With DFT (PBE), we obtain for YNi2CAs (space group Cmcm) a magnetic moment of 0.00 μB per atom.